DFT results

At the r²SCAN on HSE06 geometries level, Fe on the Si site (FeSi) in β-trisilicon tetranitride (charge 0, spin 2, about Cs symmetry, nucleus: N with 2 Si at 1.73 Å and 1 Fe at 1.83 Å, 1.83 Å from the atom with the most spin) (remark: the ground state is unsure) shows a quadrupole coupling eQVzz/h of ¹⁴N of -1.52 MHz and a net spin on the atom (in its Voronoi cell) of 0.155 electrons.